SnTi3O8 in No. 156 was studied in RPBE (remark: doubtful: it includes the strain energy of another functional's geometry), where its formation enthalpy equals -2.49 eV/atom.